Simulation summary

Within scalar-relativistic r2SCAN, a two-atom system of uncharged Mn and Cs in free space (lowest-lying state found, unrestricted orbitals) is found to have an expectation value of S² (2.2 Å apart) of 6.25, an expectation value of S² (2.4 Å apart) of 6.33, an expectation value of S² (2.6 Å apart) of 6.41, an expectation value of S² (2.8 Å apart) of 6.50, an expectation value of S² (3 Å apart) of 6.58 and an expectation value of S² (3.25 Å apart) of 6.66.

Within scalar-relativistic r2SCAN, a two-atom system of uncharged Sc and Hf in free space (lowest-lying state found, unrestricted orbitals) is found to have an expectation value of S² (0.7 Å apart) of 0.76, an expectation value of S² (0.8 Å apart) of 3.75, an expectation value of S² (0.9 Å apart) of 3.76, an expectation value of S² (1 Å apart) of 0.76, an expectation value of S² (1.1 Å apart) of 3.76 and an expectation value of S² (1.2 Å apart) of 3.76.

a two-atom system of uncharged Cu and Cs in free space (lowest-lying state found, unrestricted orbitals) was studied in scalar-relativistic r2SCAN, where its expectation value of S² (0.8 Å apart) equals 0.00, its expectation value of S² (0.9 Å apart) equals 0.00, its expectation value of S² (1 Å apart) equals 0.00, its expectation value of S² (1.1 Å apart) equals 0.00, its expectation value of S² (1.2 Å apart) equals 0.00 and its expectation value of S² (1.3 Å apart) equals 0.00.

Within scalar-relativistic r2SCAN, an isolated pair of neutral Mn and Ag atoms (lowest electronic state found, spin-unrestricted) is found to have an expectation value of S² (0.6 Å apart) of 2.05, an expectation value of S² (0.7 Å apart) of 2.05, an expectation value of S² (0.8 Å apart) of 2.06, an expectation value of S² (0.9 Å apart) of 2.06, an expectation value of S² (1 Å apart) of 2.06 and an expectation value of S² (1.1 Å apart) of 2.06.